Computed values

aqueous cleavage of the Si-H bond of SiH2(NH2)-H (a cluster model of hydrogen-rich nitride or polysilazane) by F⁻, 3 additional explicit H₂O, etchant at 1 mol L⁻¹, associative reaction path
functional: PBE0-D3(BJ)/SMD//B3LYP-D4
remark: this method missed its lab check; the change with temperature is unreliable
log10 of the pseudo-first-order Eyring rate constant per bond in s⁻¹ at 80 °C and 1 mol/L etchant: 1.6

the aqueous oxidation of the Ge-Ge bond of Ge(GeH3)2(OH)-GeH3 (a cluster model of germanium) by ClO⁻, 3 further explicit waters, etchant at 1 mol/L, one-step oxidation
functional: LC-ωPBE-D3(BJ)/SMD//B3LYP-D4
remark: this method missed its lab check; the change with temperature is unreliable; only the oxidant's O transfer was searched, and its Cl transfer may be much faster; ωB97M-V's barriers for Ge and SiGe are far above those from measured etch rates
log10 of the pseudo-first-order Eyring rate constant per bond in s⁻¹ at 80 °C and 1 mol/L etchant: -5.6

neutral aqueous hydrolysis of Si(OH)2F–OSi(OH)3 (a cluster mimicking SiO2) at the Si–O bond, associative reaction in pure water with 6 more waters included explicitly
functional: ωB97M-V/C-PCM//B3LYP-D4
remark: this method missed its lab check; the change with temperature is unreliable
log10 of the Eyring rate constant per bond (s⁻¹) in pure water at 80 °C: 4.2
log10 of the Eyring rate constant per bond (s⁻¹) in pure water at 160 °C: 3.6

aqueous Sn-O scission with HF2⁻ as the etching species (Sn(OH)-OSnOH cluster for SnO), pathway with the entering group first bound to the metal, at 1 M etchant with 3 more explicit waters
functional: r²SCAN-D4/SMD//B3LYP-D4
remark: this method missed its lab check; the change with temperature is unreliable; rough, as its top isn't a saddle; the metal has fewer neighbors than in many solids, so may react far more easily than its film; the metal may hold too few waters; ωB97M-V's barriers on metals are below measured ones; forms with a further bridge, which can be much lower, were left out
log10 of the pseudo-first-order Eyring rate constant per bond in s⁻¹ at 80 °C and 1 mol/L etchant: 9.0

aqueous Si-N scission with HF2⁻ as the etching species (SiF3-NHCH3 cluster for SiCN), 3 additional explicit H₂O, etchant at 1 mol L⁻¹, associative reaction path
functional: r²SCAN-D4/SMD//B3LYP-D4
remark: this method missed its lab check; the change with temperature is unreliable; ωB97M-V's Si-N barriers are far below those from measured etch rates
log10 of the pseudo-first-order Eyring rate constant per bond in s⁻¹ at 80 °C and 1 mol/L etchant: 4.5

reaction in which OH⁻, accompanied by N(CH3)4⁺, splits the Si–N bond of the silicon nitride model fragment Si(NHSiH3)(OH)2-NHSiH3 in an aqueous medium, associative mechanism, 3 additional explicit waters, preformed etchant complex at 1 mol/L
functional: PBE0-D3(BJ)/SMD//B3LYP-D4
remark: this method missed its lab check; the change with temperature is unreliable; ωB97M-V's Si-N barriers are far below those from measured etch rates
log10 k (Eyring, per bond, k in s⁻¹, 80 °C, 1 M preassociated etchant): 3.7

aqueous etch step in which HF plus H3O⁺ breaks the Si-O bond of Si(OH)F2-OH, associative mechanism, 3 additional explicit waters, preformed etchant complex at 1 mol/L
functional: PBE0-D3(BJ)/SMD//B3LYP-D4
remark: this method missed its lab check
log10 k (Eyring, per bond, k in s⁻¹, 25 °C, 1 M preassociated etchant): 4.4

neutral aqueous hydrolysis of Si(OSiH3)F2–OSiH3 (a cluster mimicking SiO2) at the Si–O bond, associative reaction in pure water with 6 more waters included explicitly
functional: LC-ωPBE-D3(BJ)/SMD//B3LYP-D4
remark: this method missed its lab check; the change with temperature is unreliable
log10 of the Eyring rate constant per bond (s⁻¹) in pure water at 80 °C: 4.5
log10 of the Eyring rate constant per bond (s⁻¹) in pure water at 160 °C: 4.3

Si–Ge bond cleavage in SiH2(OH)-GeH3 (SiGe cluster model) by HF2⁻ and NH4⁺ in aqueous solution, associative mechanism, 3 additional explicit waters, preformed etchant complex at 1 mol/L
functional: PBE0-D3(BJ)/SMD//B3LYP-D4
remark: this method missed its lab check; the change with temperature is unreliable; ωB97M-V's barriers for Ge and SiGe are far above those from measured etch rates
log10 k (Eyring, per bond, k in s⁻¹, 80 °C, 1 M preassociated etchant): 3.6

rupture of the silicon–oxygen bond of the low-k organosilicate model compound Si(CH3)2(OH)-OSi(OH)3 by the combined action of H3PO4 and H3O⁺ in an aqueous medium, associative mechanism, 3 additional explicit waters, preformed etchant complex at 1 mol/L
functional: PBE0-D3(BJ)/SMD//B3LYP-D4
remark: this method missed its lab check; the change with temperature is unreliable
log10 k (Eyring, per bond, k in s⁻¹, 80 °C, 1 M preassociated etchant): -3.1
log10 k (Eyring, per bond, k in s⁻¹, 160 °C, 1 M preassociated etchant): -2.1

rupture of the silicon–oxygen bond of the low-k organosilicate model compound Si(CH3)2(OH)-OSi(OH)3 by the combined action of HF and H3O⁺ in an aqueous medium, direct mechanism with no adduct intermediate, 3 additional explicit waters, preformed etchant complex at 1 mol/L
functional: LC-ωPBE-D3(BJ)/SMD//B3LYP-D4
remark: this method missed its lab check; the change with temperature is unreliable
log10 k (Eyring, per bond, k in s⁻¹, 80 °C, 1 M preassociated etchant): 0.1

aqueous Ge-O scission with HF2⁻ as the etching species (Ge(OGeH3)2(OH)-OGeH3 cluster for GeO2), 3 additional explicit H₂O, etchant at 1 mol L⁻¹, associative reaction path
functional: PBE0-D3(BJ)/SMD//B3LYP-D4
remark: this method missed its lab check; the change with temperature is unreliable
log10 of the pseudo-first-order Eyring rate constant per bond in s⁻¹ at 80 °C and 1 mol/L etchant: 4.7

HF attack on the germanium model cluster GeH2(GeH3)-GeH3 with Ge–Ge bond rupture in aqueous solution, 6 extra explicit H2O, [etchant] = 1 M, direct route, no adduct
functional: r²SCAN-D4/SMD//B3LYP-D4
remark: this method missed its lab check; the change with temperature is unreliable; ωB97M-V's barriers for Ge and SiGe are far above those from measured etch rates
log10 of the pseudo-first-order Eyring rate constant per bond in s⁻¹ at 80 °C and 1 mol/L etchant: -11.0

H3PO4-mediated Si–N bond cleavage in the Si(OH)3-NH2 cluster model of SiN_x in water, 6 additional explicit H₂O, etchant at 1 mol L⁻¹, associative reaction path
functional: r²SCAN-D4/SMD//B3LYP-D4
remark: this method missed its lab check; the change with temperature is unreliable; ωB97M-V's Si-N barriers are far below those from measured etch rates
log10 of the pseudo-first-order Eyring rate constant per bond in s⁻¹ at 80 °C and 1 mol/L etchant: 8.6
log10 of the pseudo-first-order Eyring rate constant per bond in s⁻¹ at 160 °C and 1 mol/L etchant: 9.5

the aqueous cleavage of the Ge-O bond of Ge(OH)3-OSiH3 (a cluster model of SiGe's oxide) by OH⁻, no further explicit waters, etchant at 1 mol/L, associative path
functional: r²SCAN-D4/SMD//B3LYP-D4
remark: this method missed its lab check; the change with temperature is unreliable; with so few waters the barrier may be far off
log10 of the pseudo-first-order Eyring rate constant per bond in s⁻¹ at 80 °C and 1 mol/L etchant: 6.4

aqueous cleavage of the Si-O bond of Si(CH=CH2)(CH3)2-OSiH3 (a cluster model of a silylated oxide or low-k film) by F⁻, 3 additional explicit H₂O, etchant at 1 mol L⁻¹, associative reaction path
functional: LC-ωPBE-D3(BJ)/SMD//B3LYP-D4
remark: this method missed its lab check; the change with temperature is unreliable
log10 of the pseudo-first-order Eyring rate constant per bond in s⁻¹ at 80 °C and 1 mol/L etchant: -2.6